Calculated properties

formula, case, functional, remark, result
binding of the C2H4NO2⁻ anion to [Hg(H2O)6]²⁺ yielding [Hg(C2H5NO2)(OH)]⁺ + 5 H2O in water, "ligand, in any protonation state: glycinate", ωB97M-V/SMD//B3LYP-D4 with no outer waters, this method missed its lab check; the method's mean absolute error on like measurements is 8.1 log units, log K for binding at 25 °C 18.8; ΔrG⦵(25 °C) -107.5 kJ/mol
[Fe(H2O)6]^3+ + C2H2N3^- <=> [Fe(C2H3N3)(OH)(H2O)4]^2+ + H2O (aqueous), "ligand, in any protonation state: 1,2,4-triazole", PBE0-D3(BJ)/SMD//B3LYP-D4 with no outer waters, the same calculation in ωB97M-V/SMD missed its lab check; the method's mean absolute error on like measurements is 8.8 log units, log K for binding at 25 °C 24.4
the aqueous equilibrium [In(H2O)6]³⁺ + C2H2N3⁻ ⇌ [In(C2H3N3)(OH)(H2O)4]²⁺ + H2O, "ligand, in any protonation state: 1,2,3-triazole", r2SCAN-D4/SMD//B3LYP-D4 with 12 explicit outer waters, the same calculation in ωB97M-V/SMD missed its lab check; the method's mean absolute error on like measurements is 1.9 log units, log K for binding at 25 °C 7.5
the aqueous equilibrium [Cu(H2O)4]⁺ + SO4²⁻ ⇌ [Cu(SO4)(H2O)2]⁻ + 2 H2O, "ligand, in any protonation state: sulfate", ωB97M-V/SMD//B3LYP-D4 with 12 explicit outer waters, this method missed its lab check; the method's mean absolute error on like measurements is 1.8 log units, log K for binding at 25 °C 2.3; ΔrG⦵(25 °C) -13.3 kJ/mol
the aqueous equilibrium [Cd(H2O)7]²⁺ + C2H7NO ⇌ [Cd(C2H7NO)(H2O)4]²⁺ + 3 H2O, "ligand, in any protonation state: ethanolamine", PBE0-D3(BJ)/SMD//B3LYP-D4 with 12 explicit outer waters, the same calculation in ωB97M-V/SMD missed its lab check; the method's mean absolute error on like measurements is 2.2 log units, log K for binding at 25 °C 7.9
formation of [Cu(C3H4N2)(OH)] and 3 H2O from [Cu(H2O)4]⁺ and C3H3N2⁻ in aqueous solution, "ligand, in any protonation state: pyrazole", ωB97M-V/SMD//B3LYP-D4 with no outer waters, this method missed its lab check; the method's mean absolute error on like measurements is 8.1 log units, log K for binding at 25 °C 18.3; ΔrG⦵(25 °C) -104.6 kJ/mol
the aqueous equilibrium [Al(C2O4)(H2O)4]⁺ + C2O4²⁻ ⇌ [Al(C2O4)2(H2O)2]⁻ + 2 H2O, "ligand, in any protonation state: oxalate", r2SCAN-D4/SMD//B3LYP-D4 with no outer waters, the same calculation in ωB97M-V/SMD missed its lab check; the method's mean absolute error on like measurements is 8.8 log units, log K for binding at 25 °C 19.9
complexation equilibrium [Cd(H2O)7]²⁺ + C2O4²⁻ ⇌ [Cd(C2O4)(H2O)4] + 3 H2O in water, "ligand, in any protonation state: oxalate", ωB97M-V/SMD//B3LYP-D4 with 12 explicit outer waters plus a DLPNO-CCSD(T) correction found without them, the same calculation in ωB97M-V/SMD missed its lab check; the method's mean absolute error on like measurements is 2.3 log units, log K for binding at 25 °C 8.1
the aqueous equilibrium [WF6(H2O)] + F⁻ ⇌ [WF7]⁻ + H2O, -, LC-ωPBE-D3(BJ)/SMD//B3LYP-D4 with no outer waters, the same calculation in ωB97M-V/SMD missed its lab check; the method's mean absolute error on like measurements is 8.8 log units, log K for binding at 25 °C 24.0
aqueous-phase conversion of [La(H2O)9]³⁺ to [La(HPO4)(H2O)8]⁺ by uptake of HPO4²⁻ and loss of H2O, "ligand, in any protonation state: phosphate", r2SCAN-D4/SMD//B3LYP-D4 with no outer waters, the same calculation in ωB97M-V/SMD missed its lab check; the method's mean absolute error on like measurements is 8.8 log units, log K for binding at 25 °C 12.7
complex formation step C2H3N3 + [Ga(C2H3N3)(H2O)5]³⁺ ⇌ [Ga(C2H3N3)2(H2O)4]³⁺ + H2O in aqueous medium, "ligand, in any protonation state: 1,2,4-triazole", r2SCAN-D4/SMD//B3LYP-D4 with no outer waters, the same calculation in ωB97M-V/SMD missed its lab check; the method's mean absolute error on like measurements is 8.8 log units, log K for binding at 25 °C 2.8
complexation equilibrium [Ni(H2O)6]²⁺ + C3H5NO2S²⁻ ⇌ [Ni(C3H5NO2S)(H2O)3] + 3 H2O in water, "ligand, in any protonation state: L-cysteinate", PBE0-D3(BJ)/SMD//B3LYP-D4 with no outer waters, the same calculation in ωB97M-V/SMD missed its lab check; the method's mean absolute error on like measurements is 8.8 log units, log K for binding at 25 °C 30.0